Simulation summary

At the r2SCAN+rVV10//rev-vdW-DF2 level, the reaction Rh(acac)(CO)2* + O* → Rh(CH3C(O)CHC(CH2)O)(CO)2* + OH* on Rh(211) precovered with 7.9 O per nm² (1.78 nm² cell, acac: acetylacetonate) (remark: the same calculation in rev-vdW-DF2 missed its lab check on clean surfaces' barriers; the barrier may be too high, as the path starts above the reactants' lowest state; the layer rearranges into a higher form than its reference, and a lower one may exist; the slab's lower magnetic state isn't used; it binds differently on the clean surface; the clean surface's cell may differ in width) shows an energy of the transition state less that on the clean surface, both relative to the gas of 3.29 eV.

According to optB88-vdW//rev-vdW-DF2, the reaction Si$_{3}$H$_{8}$* → SiH$_{3}$SiH$_{2}$* + SiH$_{3}$* on Si-terminated C54-TiSi$_{2}$(111) precovered with 5.9 I per nm² (lateral cell area: 1.36 nm²) (remark: the same calculation in rev-vdW-DF2 missed its lab check on clean surfaces' barriers; the layer has a lower arrangement that the search missed; the layer rearranges into a higher form than its reference, and a lower one may exist; it binds differently on the clean surface) has an energy of the transition state less that on the clean surface, both relative to the gas of 1.29 eV.

At the RPBE//rev-vdW-DF2 level, the reaction H2O* → OH* + H* on Ir(111) precovered with 1.9 (EtCp) per nm² (1.61 nm² cell) (remark: it binds differently on the clean surface; the clean surface's cell may differ in width) shows an energy of the transition state less that on the clean surface, both relative to the gas of 0.22 eV.

According to rev-vdW-DF2, the reaction Ni(CH2CHCH2)(Cp)* → Ni(CH2CHCH)(Cp)* + H* on Si-terminated NiSi2(111) precovered with 7.8 Cl per nm² (lateral cell area: 1.15 nm²) (remark: this method missed its lab check on clean surfaces' barriers; the surface itself rearranges; the layer rearranges into a higher form than its reference, and a lower one may exist; it binds differently on the clean surface) has an energy of the transition state less that on the clean surface, both relative to the gas of 2.00 eV.

According to optB88-vdW//rev-vdW-DF2, loss of an H atom from surface-bound Mo((CH$_{3}$)$_{3}$CN)2(N(CH$_{3}$)$_{2}$)2, leaving Mo((CH$_{3}$)$_{3}$CN)2(CH$_{3}$NCH$_{2}$)(N(CH$_{3}$)$_{2}$)* and H* on Mo(110) with a 24.0 B/nm² precoverage (lateral cell area: 1.75 nm²) (remark: the same calculation in rev-vdW-DF2 missed its lab check on clean surfaces' barriers; the search may have missed a lower arrangement of the layer; the clean surface's cell may differ in width) has an energy of the transition state less that on the clean surface, both relative to the gas of 0.79 eV.

According to RPBE//rev-vdW-DF2, CH$_{3}$OH* → CH$_{3}$O* + H* on EtCp-precovered Ru(10$\bar{1}$5) (1.8 EtCp/nm²) (lateral cell area: 1.69 nm²) (remark: the clean surface's cell may differ in width) has an energy of the transition state less that on the clean surface, both relative to the gas of 0.29 eV.

At the rev-vdW-DF2 level, the reaction Ni(CH2CHCH2)(Cp)* → Ni(cyclo[CCHCHCHCH])(CH2CHCH2)* + H* on Ni/Si-terminated NiSi(111) precovered with 7.8 Ni per nm² (lateral cell area: 1.16 nm²) (remark: this method missed its lab check on clean surfaces' barriers; it binds differently on the clean surface) shows an energy of the transition state less that on the clean surface, both relative to the gas of -2.08 eV.

At the RPBE//rev-vdW-DF2 level, decomposition of Si$_{2}$H$_{6}$* to SiH$_{3}$SiH$_{2}$* + H* on Co/Si-terminated CoSi(100) preloaded with 1.9 (Cp)/nm² (lateral cell area: 1.56 nm²) (remark: the clean surface's value is doubtful; the clean surface's cell may differ in width) shows an energy of the transition state less that on the clean surface, both relative to the gas of 0.13 eV.

According to RPBE//rev-vdW-DF2, Cl loss from SiH$_{3}$Cl* to give SiH$_{3}$* and Cl* on the Si-terminated (112) facet of tetragonal-phase MoSi$_{2}$ already carrying 5.6 I adatoms per nm² (lateral cell area: 1.24 nm²) (remark: the barrier may be too high, as the path starts above the reactants' lowest state; the surface itself rearranges; the layer rearranges into a higher form than its reference, and a lower one may exist; the search may have missed a lower arrangement of the layer; it binds differently on the clean surface) has an energy of the transition state less that on the clean surface, both relative to the gas of 2.03 eV.

At the r2SCAN+rVV10//rev-vdW-DF2 level, RuCl2(CO)3(ads) → RuCl2(CO)2(ads) + CO(ads) on the Al-terminated (100) surface of RuAl at a C2H5 precoverage of 3.7 nm⁻² (in-plane cell area 1.07 nm²) (remark: the same calculation in rev-vdW-DF2 missed its lab check on clean surfaces' barriers; it binds differently on the clean surface) shows an energy of the transition state less that on the clean surface, both relative to the gas of 1.02 eV.

At the optB88-vdW//rev-vdW-DF2 level, the reaction SiHCl3* → SiHCl2* + Cl* on Si-terminated MnP-type RhSi(011) (axes b < a < c) precovered with 3.8 PF3 per nm² (lateral cell area: 1.58 nm²) (remark: the same calculation in rev-vdW-DF2 missed its lab check on clean surfaces' barriers; the clean surface's value is doubtful; it binds differently on the clean surface) shows an energy of the transition state less that on the clean surface, both relative to the gas of 1.17 eV.

At the r2SCAN+rVV10//rev-vdW-DF2 level, the reaction Ni(PF3)* → Ni* + PF3* on Ni-terminated δ-Ni2Si(100) (axes b < a < c) precovered with 1.9 PF3 per nm² (lateral cell area: 1.05 nm²) (remark: the same calculation in rev-vdW-DF2 missed its lab check on clean surfaces' barriers; the clean surface's value is doubtful) shows an energy of the transition state less that on the clean surface, both relative to the gas of 0.15 eV.

At the rev-vdW-DF2 level, the reaction Ni(CH2CHCH2)(Cp)* → Ni(Cp)* + CH2CHCH2* on Al/Ni-terminated NiAl(110) precovered with 4.3 C2H5 per nm² (0.94 nm² cell) (remark: this method missed its lab check on clean surfaces' barriers; the layer rearranges into a higher form than its reference, and a lower one may exist; DFT didn't follow the whole path; the clean surface's value is doubtful; it binds differently on the clean surface) shows an energy of the transition state less that on the clean surface, both relative to the gas of 0.80 eV.

At the RPBE//rev-vdW-DF2 level, the reaction Cu(hfac)(cod)* → Cu(cyclo[CCH2CH2CHCHCH2CH2CH])(hfac)* + H* on Al-terminated θ-CuAl2(001) precovered with 1.6 hfac per nm² (1.83 nm² cell, cod: 1,5-cyclooctadiene, hfac: hexafluoroacetylacetonate) (remark: the barrier may be far too high, as the path may not begin at the reactant's lowest pose; the surface itself rearranges; the layer rearranges into a higher form than its reference, and a lower one may exist; it binds differently on the clean surface) shows an energy of the transition state less that on the clean surface, both relative to the gas of 1.87 eV.

At the optB88-vdW//rev-vdW-DF2 level, the reaction CCHCHCHC* → CHCHCHC* + C* on Ru/Si-terminated CsCl-type RuSi(110) precovered with 14.4 Si per nm² (lateral cell area: 0.97 nm²) (remark: the same calculation in rev-vdW-DF2 missed its lab check on clean surfaces' barriers; the barrier may be too high, as the path starts above the reactants' lowest state; the surface itself rearranges; the layer rearranges into a higher form than its reference, and a lower one may exist) shows an energy of the transition state less that on the clean surface, both relative to the gas of -1.16 eV.

At the optB88-vdW//rev-vdW-DF2 level, SiH$_{4}$* dissociation into SiH$_{3}$* and H* on Si-terminated NbSi$_{2}$(10$\bar{1}$2) with 6.5 preadsorbed Br atoms per nm² (lateral cell area: 1.53 nm²) (remark: the same calculation in rev-vdW-DF2 missed its lab check on clean surfaces' barriers; the surface itself rearranges; it binds differently on the clean surface) shows an energy of the transition state less that on the clean surface, both relative to the gas of 1.16 eV.

According to rev-vdW-DF2, the reaction Pt(CH3)3(Cp)* → Pt(CH2)(CH3)2(Cp)* + H* on Si-terminated PtSi(011) (axes b < a < c) precovered with 15.8 Si per nm² (lateral cell area: 1.58 nm²) (remark: this method missed its lab check on clean surfaces' barriers; the search may have missed a lower arrangement of the layer; it binds differently on the clean surface) has an energy of the transition state less that on the clean surface, both relative to the gas of 0.86 eV.

At the r2SCAN+rVV10//rev-vdW-DF2 level, the reaction ScCp2Cl* → Sc(cyclo[CCHCHCHCH])CpCl* + H* on Al/Sc-terminated Al3Sc(111) precovered with 10.3 Sc per nm² (lateral cell area: 2.03 nm²) (remark: the same calculation in rev-vdW-DF2 missed its lab check on clean surfaces' barriers; the surface itself rearranges; it binds differently on the clean surface) shows an energy of the transition state less that on the clean surface, both relative to the gas of -2.41 eV.

According to rev-vdW-DF2, the reaction Co(tmeda)Cl2* → CoCl2* + tmeda* on Si-terminated CoSi2(111) precovered with 8.1 H per nm² (1.49 nm² cell, tmeda: tetramethylethylenediamine) (remark: this method missed its lab check on clean surfaces' barriers; the layer has a lower arrangement that the search missed; the clean surface was searched harder than the layer; the clean surface's value is doubtful) has an energy of the transition state less that on the clean surface, both relative to the gas of -0.08 eV.

At the optB88-vdW//rev-vdW-DF2 level, the reaction H2* → 2 H* on Si-terminated IrSi(011) (axes b < a < c) precovered with 12.7 H per nm² (lateral cell area: 1.57 nm²) (remark: the same calculation in rev-vdW-DF2 missed its lab check on clean surfaces' barriers; DFT didn't follow the whole path; the clean surface's value is doubtful) shows an energy of the transition state less that on the clean surface, both relative to the gas of -0.25 eV.

According to r2SCAN+rVV10//rev-vdW-DF2, Al(CH$_{3}$)$_{3}$I* dissociation into Al(CH$_{3}$)$_{3}$* and I* on Al-terminated Al$_{3}$Ta(110) with 8.6 preadsorbed C atoms per nm² (lateral cell area: 1.4 nm²) (remark: the same calculation in rev-vdW-DF2 missed its lab check on clean surfaces' barriers; the layer has a lower arrangement that the search missed; the surface itself rearranges; counts from the reactant's rearranged layer; may include a further rebuilding of the surface; the saddle is mainly another motion than the bond's breaking; the clean surface's value is doubtful) has an energy of the transition state less that on the clean surface, both relative to the gas of -1.37 eV.

According to optB88-vdW//rev-vdW-DF2, Cl loss from SiH$_{3}$Cl* to give SiH$_{3}$* and Cl* on the Si-terminated (112) facet of tetragonal-phase WSi$_{2}$ already carrying 6.4 Br adatoms per nm² (lateral cell area: 1.24 nm²) (remark: the same calculation in rev-vdW-DF2 missed its lab check on clean surfaces' barriers; the layer has a lower arrangement that the search missed; the surface itself rearranges; the layer rearranges into a higher form than its reference, and a lower one may exist; it binds differently on the clean surface) has an energy of the transition state less that on the clean surface, both relative to the gas of 1.42 eV.

According to rev-vdW-DF2, the reaction CH3CCCCH2* → CH3CC* + CH2C* on Al/Rh-terminated RhAl(110) precovered with 15.8 Al per nm² (1.01 nm² cell) (remark: this method missed its lab check on clean surfaces' barriers; the surface itself rearranges; the clean surface was searched harder than the layer; only an estimate, as no saddle converged) has an energy of the transition state less that on the clean surface, both relative to the gas of 0.01 eV.